Calculated properties

| compound | space group | case | method | remark | result |
|---|---|---|---|---|---|
| ordered Ga0.5Al0.5As0.25Sb0.75 | Cm, monoclinic | - | PET-MAD-S 1.6 (machine-learned potential) | - | volume 27.5 Å³/atom |
| LiTcF6 | Fm-3m, cubic | neutral lithium vacancy (V_Li), 32 atoms/cell | r2SCAN+rVV10 | - | density of states within about 0.4 eV of the Fermi level 0.996 states/eV per atom |
| VSbO5 | C2/c | neutral Cu interstitial, 28-atom cell | DFT (r2SCAN) | - | theoretical widest gap near the Fermi level 0.497 eV; theoretical gap between filled and empty levels 0.000 eV |
| NbGa5Se9 | P1, triclinic | dopants on mutually distant sites | AM05 | - | theoretical gap between filled and empty levels 0.193 eV |
| (101) ScCuOS surface | P4/nmm, tetragonal | d_slab = 13.2 Å | HISS | - | theoretical smallest direct gap 3.051 eV |
| Ag3BiTe4 | Pmn21 | (010) surface, 15.5 Å film | MS-B86bl | doubtful: it includes the strain energy of another functional's geometry | surface energy 0.13 J/m2 |
| (100) MoSn5 surface | I4/mcm, tetragonal | d_slab = 10.7 Å | hybrid DFT (HSE06) | - | density of states within about 0.2 eV of the Fermi level 0.421 states/eV per atom |
| Hf5IrNi2 | Fmmm, orthorhombic | neutral iridium vacancy (V_Ir), relative to the pure elements, supercell of 32 atoms | hybrid DFT (HSE06) | doubtful: it includes the strain energy of another functional's geometry | defect formation energy 4.40 eV |
| In6GaBi2 | - | (001) film, about 8 Å thick (on the ordered crystal's own axes) | DFT (PBEsol) | - | work function 3.73 eV |
| VPtSe3Te | Pm, monoclinic | 2D slab, 1 monolayer | r2SCAN+D3(BJ) | - | density of states within about 0.2 eV of the Fermi level 0.063 states/eV per atom; spin polarisation near the Fermi level 1.46 %; largest spin moment on one atom 1.292 μB |
| (100) Na4InBr5 surface | I4/m, tetragonal | d_slab = 4.8 Å | r2SCAN+D4 | - | ionization energy 4.65 eV |
| GeBi4S7 | Cm, monoclinic | - | DFT-LDA | - | theoretical widest gap near the Fermi level 0.603 eV; theoretical gap between filled and empty levels 0.603 eV |
| (010) ordered In0.2Al0.8As0.4Sb0.6 surface | Cm, monoclinic | d_slab = 4.3 Å | hybrid DFT (HSE06) | - | theoretical smallest direct gap 2.272 eV |
| LaPd7 | Fm-3m | neutral Pd-on-La antisite, 32-atom cell, Pd-rich | hybrid DFT (HSE06) | doubtful: it includes the strain energy of another functional's geometry | defect formation energy 0.59 eV |
| Ti2Zr2MoC5 | R3m, rhombohedral | neutral carbon vacancy (V_C) (site 5 of 5), 40 atoms/cell | hybrid DFT (HSE06) | doubtful: the average over energy may be far from the value at the Fermi level itself, and can even change the other way | density of states within about 0.4 eV of the Fermi level 0.191 states/eV per atom |
| H2CuSe2O6 | P2_1/c, monoclinic | substitutional chromium impurity at the copper site (Cr_Cu), 1-in-4 replacement | LC-ωPBE | not the ground state; doubtful | theoretical widest gap near the Fermi level 4.897 eV |
| (110) MnFeGa surface | I4mm, tetragonal | d_slab = 3.7 Å | hybrid DFT (HSE06) | doubtful: the result may owe much to the strain of another method's geometry | work function 4.13 eV |
| BaRhCu2 | R-3m | (11-20) surface, 6.4 Å film | r2SCAN+SOC | doubtful: it includes the strain energy of another functional's geometry | surface energy 1.15 J/m2 |
| Pd3AgCu2 | P-3m1 | (10-10) surface, 4.7 Å film | PET-OMAD-S (machine-learned potential) | - | surface energy 1.70 J/m2 |
| K3WS4 | I-43m, cubic | - | r2SCAN-L | - | density of states within about 0.2 eV of the Fermi level 0.729 states/eV per atom |
| Ta4Mo3 | R-3m, rhombohedral | substitutional hafnium impurity at the tantalum site (Hf_Ta) (site 1 of 2), 1-in-16 replacement | DFT (PBEsol) | - | density of states within about 0.4 eV of the Fermi level 0.819 states/eV per atom |
| (010) Pd4Au3Sn2 surface | C2/m, monoclinic | d_slab = 6.2 Å | HISS | - | work function 4.72 eV |
| Zr2TiRe8Al | P3m1, trigonal | - | OFR2 | - | theoretical band gap 0.00 eV |
| RaAg2SnSe4 | I222, orthorhombic | - | r2SCAN+SOC | doubtful: it includes the strain energy of another functional's geometry | energy of formation -0.85 eV/atom |
| YCu4Ga2 | I4/mmm, tetragonal | - | DFT (r2SCAN) | - | density of states within about 0.4 eV of the Fermi level 0.311 states/eV per atom |
| (11-20) ordered Mg0.2Hg0.4Zn0.4Te surface | R3m, rhombohedral | d_slab = 4.5 Å | DFT (r2SCAN) | - | electron affinity 3.40 eV |
| (010) PbCuF4 surface | C2/m, monoclinic | d_slab = 5.7 Å | hybrid DFT (HSE06) | - | largest spin moment on one atom 0.796 μB |
| Hf3ZrO | Pm-3m, cubic | - | DFT (r2SCAN) | - | lattice constant a 4.508 Å |
| ZrNiPt7 | Fmm2, orthorhombic | - | N12 | doubtful: it includes the strain energy of another functional's geometry | energy of formation -0.48 eV/atom |
| ordered MoS0.5Te1.5 | Pmn2_1, orthorhombic | - | hybrid DFT (HSE06) | - | theoretical band gap 1.07 eV |
| CrAl7 | Fm-3m, cubic | - | DFT-LDA | - | density of states within about 0.4 eV of the Fermi level 0.526 states/eV per atom; spin polarisation near the Fermi level -4.64 %; largest spin moment on one atom 2.537 μB |
| ordered Sn0.5Ge0.5Sc2Te4 | C222, orthorhombic | - | rSCAN | doubtful | hole mass (harmonic mean over directions) 0.444 m_e |